* ordered Cs0.5Rb0.5 [P4/mmm], -1.2% biaxial strain in the (001) plane: GGA-PBE lowest Γ-point phonon frequency excluding acoustic modes (imaginary reported as negative) 36.57 cm⁻¹
* ordered W0.375Mo0.625N [P3m1], +3% biaxial strain in the (0001) plane: GGA-PBE relative change in the (0001) interplanar spacing -1.863 %
* PtPdGeSi [Cm]: GGA-PBEsol atomic volume 15.4 A^3/atom
* Cs5NaSe3 [P-62m]: GGA-PBE atomic volume 48.1 A^3/atom
* cubic CsSnBr3 [Pm-3m], +2% uniaxial strain along [110], other dimensions held: GGA-PBE conduction-band effective mass 0.16 m_e
* perovskite BaSnO3, started as P4mm: GGA-PBE ΔEf -2.17 eV atom⁻¹
* Cd3MgS2Se2 [Cmm2]: r2SCAN meta-GGA lowest Γ-point phonon frequency excluding acoustic modes (imaginary reported as negative) 47.40 cm⁻¹, ε∞ (isotropic average) 5.363, long-wavelength index of refraction (isotropic average) 2.316
* PbZnTe2 [R-3m]: GGA-PBE ΔEf -0.26 eV atom⁻¹
* Ba3Sn2 [P4_32_12], -1% uniaxial strain along [001]: DFT-LDA atomic volume 36.6 A^3/atom
* MnCo3PbGe3 [R3]: MACE-MPA-0 (machine-learned potential) atomic volume 14.5 A^3/atom
* CaAu5 [F-43m], -2% biaxial strain in the (111) plane: GGA-PBEsol N(E) within ~0.2 eV of EF 0.334 states/eV per atom, elastic strain energy 10.73 meV/atom, mean in-plane stress (negative in compression) -4.550 GPa
* NbCu5 [R-3c]: r2SCAN meta-GGA atomic volume 12.7 A^3/atom
* Pt3SSe5 [P3m1], +2% biaxial strain in the (0001) plane: PBE+D3(BJ) N(E) within ~0.2 eV of EF 0.225 states/eV per atom, elastic strain energy 8.822 meV/atom, mean in-plane stress (negative in compression) 3.771 GPa
* WMoP3N [Cm]: WC calculated band gap 0.00 eV
* AuCu3-type YSn3: PBEsol+SOC (remark: doubtful) average Fermi velocity 6.653 10⁵ m/s
* ordered In0.25Ga0.75P [P3m1]: GGA-PBE directionally averaged hole effective mass (harmonic mean) 0.264 m_e
* SnS2, freestanding sheet: PW91 calculated band gap 1.46 eV
* Ti3IrSi4 [Pm], +1% biaxial strain in the (001) plane, other dimensions held: GGA-PBEsol calculated band gap 0.00 eV
* ScIn3O6 [R3], +1.6% biaxial strain in the (0001) plane, other dimensions held: LAK conduction-band effective mass 0.28 m_e
* Cu5Sn3 [P-6m2]: SevenNet-l3i5 (machine-learned potential) second-order elastic constant C11 132.2 GPa, second-order elastic constant C12 113.7 GPa, second-order elastic constant C13 66.31 GPa, second-order elastic constant C33 129.9 GPa, second-order elastic constant C44 0.07 GPa
* Rb2NbCl6 [Fm-3m]: GGA-PBE (remark: doubtful: it includes the strain energy of another functional's geometry) ΔEf -1.66 eV atom⁻¹; vs experimental value: formation enthalpy -1619 kJ/mol
* MnPtO3 [R3c]: WC (remark: doubtful: it includes the strain energy of another functional's geometry) ΔEf -0.89 eV atom⁻¹
* WTi3Si4 [Pm], +0.5% uniaxial strain along [100]: GGA-PBEsol atomic volume 14.3 A^3/atom
* ordered AlP0.25As0.75 [Pmm2], +2% biaxial strain in the (001) plane: LAK calculated Eg^dir 2.010 eV